Relaxed structures from a DFT study of interstitial H at the Ga core of the Frank partial of vacancy type in GaAs (F-43m)

They can include metastable forms and reference structures, such as a clean host or a free molecule. Learned potentials proposed many of the starting structures, and made any amorphous part.

The defect in the dipole's cell (As308Ga308H, net moment 1 μB), relaxed in r2SCAN:
617
Lattice="21.3215 -21.2769 -1.8854 20.0624 21.2769 1.9412 0 0 16.0337" pbc="T T T"
As 23.972 -11.872 0.049
Ga 26.291 -11.036 0.027
As 26.295 -8.575 0.03
Ga 21.697 -7.756 0.05
Ga 28.549 -7.615 0.002
As 33.077 -7.458 0.038
Ga 7.864 -6.641 0.043
As 21.703 -5.31 0.05
As 28.531 -5.198 0.008
Ga 24 -4.538 0.027
As 7.913 -4.172 0.032
Ga 30.585 -3.885 0.035
As 35.297 -3.736 0.05
Ga 10.276 -3.618 -0.032
Ga 3.357 -2.956 0.03
As 24.055 -2.102 0.015
As 3.5 -0.471 0.043
As 37.725 -0.353 0.048
As 19.11 -18.34 0.091
Ga 21.497 -17.577 0.093
As 21.585 -15.114 0.072
Ga 23.943 -14.335 0.059
Ga 16.942 -14.106 0.077
As 16.998 -11.639 0.07
Ga 19.344 -10.951 0.064
Ga 12.427 -10.405 0.077
As 19.375 -8.5 0.061
As 12.443 -7.951 0.089
Ga 14.81 -7.391 0.059
Ga 35.281 -6.263 0.051
As 14.842 -4.96 0.06
Ga 17.186 -4.328 0.066
Ga 37.653 -2.849 0.056
As 17.229 -1.91 0.091
Ga 19.538 -1.171 0.072
Ga 12.693 -0.594 0.093
Ga 14.95 2.117 0.215
As 12.595 1.737 0.869
Ga 9.474 7.566 1.788
As 7.36 6.184 1.938
As 14.094 7.652 1.923
As 9.535 10.025 1.876
As 16.309 11.025 1.95
Ga 11.688 11.329 1.917
Ga 27.46 -14.289 2.035
As 27.474 -11.785 2.04
Ga 29.689 -10.625 2.015
As 29.764 -8.158 2.031
Ga 25.137 -7.787 2.039
Ga 31.895 -6.781 2.041
As 25.115 -5.34 2.041
Ga 27.39 -4.504 2.023
As 31.906 -4.256 2.038
As 4.506 -3.836 2.032
Ga 6.894 -3.167 2.034
Ga 34.083 -2.93 2.047
As 27.314 -2.065 2.028
H 28.769 -1.611 2.031
Ga 22.98 -1.244 2.047
As 7.172 -0.654 2.024
As 34.102 -0.315 2.041
Ga 4.815 0.318 2.021
Ga 31.903 0.934 2.031
As 22.984 1.181 2.044
Ga 25.297 1.937 2.032
As 4.969 2.82 2.01
As 32.149 3.439 2.022
Ga 7.376 3.607 2.018
Ga 34.534 4.02 2.024
As 25.303 4.347 2.023
As 18.534 4.525 2.043
Ga 27.649 4.912 2.021
Ga 20.822 5.306 2.026
As 34.647 6.51 2.013
As 27.725 7.348 2.005
As 20.844 7.744 1.993
Ga 30.101 7.862 2.008
Ga 23.159 8.479 1.997
Ga 16.337 8.583 1.963
As 30.122 10.318 1.999
As 23.187 10.922 1.982
Ga 25.527 11.601 1.989
Ga 18.614 11.866 1.964
As 25.562 14.049 1.978
As 18.64 14.322 1.955
Ga 20.98 15.104 1.966
As 21.049 17.564 1.959
As 22.683 -18.405 2.102
Ga 17.941 -17.489 2.094
As 25.119 -15.146 2.067
As 18.063 -15.011 2.081
Ga 20.424 -14.278 2.077
As 20.476 -11.816 2.067
As 13.545 -11.338 2.07
Ga 22.812 -11.052 2.056
Ga 15.897 -10.717 2.073
As 22.83 -8.596 2.053
As 15.92 -8.266 2.074
As 8.957 -7.569 2.054
Ga 18.267 -7.622 2.067
Ga 11.306 -6.966 2.063
As 18.291 -5.186 2.07
As 11.32 -4.483 2.069
Ga 20.605 -4.453 2.059
Ga 13.728 -4.115 2.066
As 20.676 -2.017 2.061
As 13.693 -1.72 2.073
Ga 16.066 -1.075 2.08
Ga 38.961 0.457 2.052
As 16.251 1.316 2.09
Ga 18.517 2.096 2.061
Ga 13.992 5.259 2.126
As 11.568 4.743 2.533
As 12.741 1.497 3.384
As 10.85 6.88 3.664
Ga 12.898 8.273 3.906
As 12.897 10.705 3.924
As 15.154 14.249 3.944
As 17.513 17.599 3.949
As 19.976 20.878 3.949
Ga 26.279 -11.035 4.046
As 26.287 -8.572 4.048
As 12.446 -7.938 4.044
Ga 28.525 -7.581 4.032
As 33.083 -7.473 4.037
As 28.517 -5.174 4.047
Ga 30.584 -3.884 4.039
As 35.297 -3.737 4.049
Ga 3.357 -2.96 4.029
As 3.505 -0.476 4
Ga 1.168 0.398 3.996
Ga 35.377 0.52 4.046
Ga 15.037 2.111 4.026
As 8.553 2.613 4.045
As 35.622 3.05 4.033
Ga 3.751 3.653 3.996
As 28.737 4.101 4.048
As 21.912 4.455 4.036
Ga 31.124 4.471 4.034
Ga 24.22 5.189 4.041
Ga 17.428 5.348 4.045
As 31.21 6.931 4.014
Ga 33.574 7.479 4.019
As 24.271 7.619 4
As 17.438 7.78 3.987
Ga 26.612 8.269 3.987
Ga 19.734 8.587 3.998
As 26.642 10.704 3.986
As 19.749 11.035 3.975
Ga 29.014 11.248 4
Ga 15.134 11.77 3.952
Ga 22.075 11.796 3.983
As 22.121 14.253 3.973
Ga 24.474 14.967 3.983
Ga 17.472 15.13 3.957
Ga 19.879 18.401 3.958
As 19.112 -18.341 4.102
Ga 21.498 -17.581 4.107
As 21.583 -15.117 4.085
Ga 23.94 -14.339 4.075
Ga 16.95 -14.1 4.083
As 23.964 -11.874 4.063
As 17.003 -11.637 4.075
Ga 19.348 -10.948 4.073
Ga 12.435 -10.392 4.059
As 19.379 -8.498 4.07
Ga 21.701 -7.755 4.062
Ga 14.81 -7.37 4.083
Ga 7.857 -6.638 4.059
Ga 35.283 -6.265 4.058
As 21.707 -5.31 4.063
As 14.834 -4.934 4.093
Ga 24.005 -4.538 4.061
Ga 17.183 -4.325 4.075
As 7.898 -4.166 4.063
Ga 37.652 -2.848 4.062
As 24.058 -2.103 4.075
As 17.229 -1.906 4.062
Ga 19.539 -1.164 4.05
Ga 26.318 -1.231 4.15
Ga 12.698 -0.787 4.133
As 37.723 -0.352 4.055
Ga 8.244 0.112 4.148
As 30.562 0.507 4.079
As 26.401 1.145 4.055
As 19.556 1.266 4.09
Ga 21.855 2.022 4.05
As 15.168 4.504 4.086
Ga 10.265 -3.644 4.175
Ga 11.027 3.092 4.249
Ga 29.729 -1.696 4.534
As 10.345 -1.225 4.814
Ga 28.614 1.817 4.831
Ga 9.559 7.325 5.787
As 9.601 9.875 5.833
As 7.348 6.147 5.901
As 13.995 7.522 5.939
Ga 11.689 11.306 5.921
Ga 27.494 -14.311 6.048
As 27.489 -11.803 6.038
Ga 29.718 -10.672 5.958
As 29.778 -8.196 6.008
Ga 31.904 -6.809 6.04
As 31.929 -4.302 6.046
As 4.47 -3.851 6.042
Ga 4.666 0.339 6.03
Ga 25.222 1.918 6.045
As 4.952 2.822 5.999
As 32.17 3.445 6.037
Ga 7.375 3.6 6.017
Ga 34.543 4.035 6.038
As 25.339 4.344 6.03
Ga 27.672 5.054 6.028
Ga 20.805 5.295 6.041
As 34.655 6.52 6.027
As 27.711 7.452 6.012
As 20.856 7.736 5.998
Ga 30.106 7.882 6.013
Ga 16.249 8.516 5.981
Ga 23.169 8.48 6.002
As 30.131 10.335 6.006
As 23.189 10.921 5.989
As 16.284 10.979 5.963
Ga 25.533 11.582 5.996
Ga 18.593 11.844 5.975
As 25.562 14.035 5.99
As 18.63 14.307 5.964
Ga 20.972 15.096 5.973
As 21.048 17.559 5.963
As 22.694 -18.404 6.115
Ga 17.943 -17.485 6.103
As 25.137 -15.147 6.076
As 18.064 -15.005 6.09
Ga 20.423 -14.273 6.086
As 20.48 -11.809 6.077
As 13.537 -11.313 6.078
Ga 22.814 -11.039 6.068
Ga 15.897 -10.727 6.079
As 22.842 -8.58 6.065
As 15.921 -8.284 6.076
Ga 25.15 -7.756 6.055
As 8.971 -7.575 6.061
Ga 18.264 -7.627 6.075
Ga 11.356 -7.093 6.076
As 25.153 -5.302 6.062
As 18.284 -5.193 6.077
As 11.407 -4.665 6.083
Ga 20.595 -4.46 6.067
Ga 27.416 -4.385 6.063
Ga 13.741 -4.01 6.099
Ga 6.836 -3.168 6.064
Ga 34.089 -2.951 6.053
As 20.619 -2.025 6.068
As 27.719 -1.948 6.103
As 13.845 -1.566 6.139
Ga 22.914 -1.25 6.062
Ga 16.192 -1.032 6.084
As 6.922 -0.637 6.084
As 34.143 -0.33 6.053
Ga 38.97 0.455 6.061
Ga 31.975 0.925 6.068
As 22.938 1.175 6.052
As 16.051 1.37 6.132
Ga 18.382 2.111 6.078
As 18.505 4.537 6.069
Ga 13.896 5.074 6.073
As 12.107 3.431 6.382
As 10.376 -1.188 7.341
Ga 28.624 1.813 7.305
As 10.705 6.861 7.843
Ga 12.831 8.199 7.935
As 12.876 10.661 7.933
Ga 26.291 -11.034 8.046
Ga 28.546 -7.606 8.027
As 28.551 -5.196 8.041
As 7.913 -4.172 8.049
Ga 30.603 -3.852 8.042
Ga 10.276 -3.618 7.984
Ga 3.356 -2.957 8.047
Ga 8.33 0.208 7.964
Ga 1.166 0.399 8.036
As 30.568 0.507 8.048
As 26.393 1.155 8.039
As 8.584 2.821 8.044
As 35.626 3.05 8.041
Ga 3.77 3.653 8.005
As 28.738 4.119 8.016
As 21.918 4.455 8.04
Ga 31.125 4.494 8.025
Ga 24.223 5.194 8.017
As 31.21 6.948 8.02
Ga 33.572 7.5 8.025
As 24.269 7.623 8.013
As 17.447 7.78 7.982
Ga 26.61 8.27 8.033
Ga 19.741 8.584 7.992
As 26.638 10.703 8.012
As 19.75 11.032 7.981
Ga 29.009 11.247 8.009
Ga 15.112 11.756 7.957
Ga 22.074 11.791 7.99
As 15.147 14.243 7.952
As 22.112 14.246 7.98
Ga 24.461 14.956 7.987
Ga 17.467 15.128 7.964
As 17.513 17.6 7.956
Ga 19.885 18.403 7.965
As 20.002 20.881 7.957
As 19.112 -18.339 8.108
Ga 21.497 -17.576 8.111
As 21.586 -15.113 8.089
Ga 23.943 -14.334 8.077
Ga 16.951 -14.096 8.094
As 23.972 -11.87 8.067
As 17.003 -11.632 8.087
Ga 19.348 -10.946 8.081
Ga 12.429 -10.402 8.094
As 26.297 -8.573 8.051
As 19.378 -8.497 8.079
As 12.443 -7.948 8.106
Ga 21.699 -7.752 8.07
As 33.08 -7.465 8.053
Ga 14.811 -7.39 8.075
Ga 7.864 -6.642 8.06
Ga 35.279 -6.261 8.068
As 21.705 -5.309 8.07
As 14.841 -4.959 8.077
Ga 24 -4.53 8.063
Ga 17.185 -4.327 8.083
As 35.295 -3.733 8.067
Ga 37.65 -2.848 8.072
As 24.039 -2.097 8.056
As 17.222 -1.909 8.105
Ga 19.53 -1.169 8.085
Ga 26.309 -1.228 8.098
Ga 12.694 -0.593 8.109
As 3.5 -0.471 8.059
As 37.724 -0.352 8.067
Ga 35.376 0.517 8.065
As 19.56 1.261 8.052
Ga 21.856 2.023 8.056
As 15.109 4.52 8.116
Ga 17.384 5.35 8.079
Ga 29.553 -1.687 8.157
Ga 14.951 2.117 8.232
Ga 10.727 4.353 8.156
As 12.595 1.739 8.885
Ga 9.473 7.566 9.804
As 14.093 7.653 9.939
As 9.535 10.023 9.893
Ga 11.689 11.325 9.93
Ga 29.69 -10.625 10.032
As 29.767 -8.163 10.048
Ga 27.427 -4.387 10.041
As 4.506 -3.836 10.049
As 27.712 -1.95 10.046
As 7.172 -0.654 10.04
Ga 4.815 0.318 10.038
Ga 31.902 1.02 10.048
Ga 25.29 1.96 10.05
As 4.969 2.819 10.027
As 32.169 3.495 10.039
Ga 7.375 3.607 10.034
Ga 34.553 4.042 10.041
As 25.299 4.365 10.04
Ga 27.647 4.926 10.038
Ga 20.821 5.307 10.043
As 7.36 6.184 9.955
As 34.657 6.526 10.03
As 27.725 7.359 10.022
As 20.844 7.745 10.01
Ga 30.101 7.87 10.025
Ga 23.159 8.481 10.014
Ga 16.337 8.583 9.98
As 30.123 10.325 10.016
As 23.187 10.924 9.999
As 16.308 11.026 9.967
Ga 25.528 11.602 10.006
Ga 18.614 11.866 9.981
As 25.563 14.05 9.995
As 18.64 14.322 9.972
Ga 20.979 15.104 9.983
As 21.049 17.564 9.976
As 22.683 -18.405 10.119
Ga 17.945 -17.486 10.111
As 25.12 -15.145 10.084
As 18.067 -15.007 10.097
Ga 20.427 -14.273 10.094
Ga 27.461 -14.288 10.052
As 20.482 -11.81 10.084
As 27.476 -11.785 10.057
As 13.547 -11.333 10.088
Ga 22.818 -11.04 10.073
Ga 15.899 -10.714 10.09
As 22.844 -8.581 10.07
As 15.92 -8.265 10.091
Ga 25.152 -7.754 10.056
As 8.957 -7.568 10.072
Ga 18.266 -7.622 10.084
Ga 11.306 -6.965 10.081
Ga 31.9 -6.79 10.058
As 25.158 -5.3 10.058
As 18.287 -5.186 10.087
As 11.32 -4.482 10.086
Ga 20.6 -4.455 10.076
As 31.919 -4.285 10.055
Ga 13.727 -4.115 10.082
Ga 6.894 -3.167 10.051
Ga 34.069 -2.935 10.064
As 20.651 -2.018 10.078
As 13.691 -1.719 10.09
Ga 22.941 -1.239 10.064
Ga 16.064 -1.074 10.097
As 34.082 -0.299 10.058
Ga 38.962 0.458 10.068
As 22.979 1.187 10.061
As 16.25 1.316 10.108
Ga 18.516 2.096 10.078
As 18.534 4.526 10.06
Ga 13.992 5.26 10.142
As 11.568 4.745 10.55
As 12.741 1.498 11.401
As 10.85 6.881 11.68
Ga 29.548 -1.684 11.937
Ga 12.899 8.274 11.923
As 12.896 10.706 11.941
Ga 28.522 -7.573 12.041
As 28.537 -5.174 12.049
Ga 3.357 -2.96 12.045
Ga 26.309 -1.239 12.003
As 3.505 -0.476 12.017
Ga 1.168 0.398 12.013
As 30.57 0.505 12.049
Ga 15.036 2.113 12.044
As 35.626 3.053 12.048
Ga 3.751 3.653 12.013
As 31.21 6.946 12.034
Ga 33.576 7.485 12.036
As 24.27 7.624 12.019
As 17.438 7.78 12.004
Ga 26.611 8.273 12.006
Ga 19.734 8.587 12.015
As 26.642 10.707 12.005
As 19.749 11.035 11.993
Ga 29.015 11.249 12.019
Ga 15.133 11.771 11.969
Ga 22.075 11.796 12.001
As 15.153 14.25 11.96
As 22.121 14.253 11.99
Ga 24.474 14.967 12.001
Ga 17.47 15.13 11.973
As 17.511 17.599 11.965
Ga 19.878 18.4 11.975
As 19.977 20.877 11.966
As 19.112 -18.34 12.119
Ga 21.498 -17.58 12.124
As 21.584 -15.116 12.102
Ga 23.939 -14.338 12.091
Ga 16.949 -14.101 12.099
As 23.964 -11.873 12.08
As 17.003 -11.637 12.092
Ga 26.278 -11.034 12.061
Ga 19.348 -10.948 12.089
Ga 12.434 -10.393 12.077
As 26.288 -8.571 12.061
As 19.378 -8.499 12.086
As 12.445 -7.939 12.062
Ga 21.701 -7.755 12.075
As 33.085 -7.478 12.056
Ga 14.809 -7.371 12.101
Ga 7.857 -6.638 12.076
Ga 35.281 -6.263 12.075
As 21.706 -5.311 12.076
As 14.832 -4.935 12.11
Ga 24.002 -4.532 12.059
Ga 17.181 -4.325 12.092
As 7.898 -4.165 12.08
Ga 30.599 -3.847 12.063
As 35.295 -3.733 12.066
Ga 37.649 -2.847 12.08
As 24.037 -2.1 12.07
As 17.222 -1.906 12.082
Ga 19.528 -1.163 12.071
As 37.723 -0.351 12.07
Ga 35.375 0.519 12.051
As 26.393 1.146 12.056
As 19.553 1.267 12.108
Ga 21.852 2.025 12.066
As 8.553 2.613 12.062
As 28.738 4.11 12.058
As 15.168 4.505 12.104
As 21.91 4.457 12.054
Ga 31.124 4.491 12.05
Ga 24.217 5.195 12.059
Ga 17.429 5.348 12.063
Ga 10.266 -3.643 12.193
Ga 12.699 -0.786 12.151
Ga 8.245 0.112 12.164
Ga 11.026 3.092 12.265
As 10.346 -1.224 12.832
Ga 28.623 1.808 12.788
Ga 9.56 7.325 13.805
As 9.601 9.873 13.849
As 7.348 6.147 13.918
Ga 11.69 11.303 13.942
Ga 29.718 -10.673 13.974
As 29.778 -8.196 14.016
Ga 27.415 -4.386 14.042
As 27.716 -1.949 14.003
Ga 4.666 0.339 14.047
Ga 31.975 0.923 14.032
Ga 25.221 1.916 14.048
As 4.952 2.822 14.016
As 32.169 3.443 14.042
Ga 7.375 3.599 14.034
Ga 34.543 4.034 14.049
As 25.339 4.343 14.044
Ga 27.672 5.052 14.041
As 34.655 6.519 14.043
As 13.994 7.524 13.957
As 27.711 7.451 14.03
As 20.856 7.736 14.016
Ga 30.105 7.881 14.036
Ga 16.249 8.516 13.998
Ga 23.169 8.48 14.022
As 30.131 10.334 14.026
As 23.189 10.921 14.008
As 16.284 10.98 13.979
Ga 25.533 11.582 14.015
Ga 18.592 11.844 13.993
As 25.562 14.036 14.008
As 18.63 14.307 13.981
Ga 20.972 15.096 13.99
As 21.047 17.559 13.98
As 22.694 -18.404 14.131
Ga 17.94 -17.487 14.12
As 25.138 -15.147 14.092
As 18.061 -15.008 14.107
Ga 20.422 -14.274 14.103
Ga 27.495 -14.311 14.065
As 20.478 -11.811 14.094
As 27.489 -11.803 14.052
As 13.534 -11.318 14.095
Ga 22.813 -11.04 14.084
Ga 15.895 -10.731 14.096
As 22.841 -8.581 14.08
As 15.92 -8.287 14.093
Ga 25.15 -7.757 14.065
As 8.971 -7.575 14.078
Ga 18.263 -7.629 14.091
Ga 11.355 -7.093 14.094
Ga 31.903 -6.808 14.054
As 25.152 -5.303 14.061
As 18.282 -5.195 14.093
As 11.406 -4.665 14.1
Ga 20.594 -4.461 14.079
As 31.927 -4.298 14.06
Ga 13.74 -4.011 14.117
As 4.47 -3.851 14.059
Ga 6.835 -3.168 14.081
Ga 34.089 -2.951 14.073
As 20.617 -2.026 14.083
Ga 22.911 -1.251 14.064
Ga 16.192 -1.032 14.106
As 6.922 -0.638 14.1
As 34.143 -0.329 14.063
Ga 38.971 0.455 14.075
As 22.938 1.174 14.066
Ga 18.382 2.111 14.097
As 18.505 4.537 14.087
Ga 13.896 5.076 14.09
Ga 20.805 5.295 14.06
As 13.845 -1.567 14.159
As 16.051 1.37 14.15
As 12.107 3.431 14.398
Ga 28.614 1.817 15.261
As 10.375 -1.188 15.359
Ga 29.725 -1.7 15.57
Ga 26.312 -1.225 15.949
As 10.706 6.861 15.861
Ga 8.328 0.208 15.98
As 30.56 0.505 16.019
As 26.399 1.15 16.04
Ga 3.771 3.653 16.022
As 28.736 4.106 16.027
Ga 31.124 4.472 16.041
Ga 24.226 5.187 16.034
As 31.21 6.932 16.039
Ga 33.569 7.493 16.042
As 24.27 7.617 16.032
As 17.446 7.78 15.999
Ga 12.83 8.2 15.955
Ga 19.74 8.584 16.009
As 12.876 10.662 15.955
As 26.638 10.7 16.03
As 19.749 11.032 15.998
Ga 29.009 11.246 16.028
Ga 15.112 11.757 15.975
Ga 22.074 11.792 16.008
As 15.147 14.243 15.968
As 22.112 14.246 15.998
Ga 24.461 14.956 16.005
Ga 17.467 15.129 15.981
As 17.513 17.601 15.973
Ga 19.885 18.403 15.982
As 20.002 20.881 15.973
Ga 1.166 0.4 16.052
Ga 35.378 0.518 16.07
As 19.562 1.26 16.07
Ga 21.859 2.019 16.071
As 8.584 2.82 16.061
As 35.622 3.048 16.056
As 15.109 4.52 16.133
As 21.92 4.452 16.058
Ga 17.384 5.35 16.096
Ga 26.61 8.266 16.051
Ga 10.727 4.353 16.174
